Simulation summary

Calculations on In4Sb3Bi (Pmm2) with MACE-MPA-0 (machine-learned potential) yield a heat of formation of -0.08 eV atom⁻¹.

With r2SCAN, we obtain for Co3ZnN (Pm-3m) (spins ferromagnetic) (remark: doubtful: it includes the strain energy of another functional's geometry) a heat of formation of -0.09 eV atom⁻¹.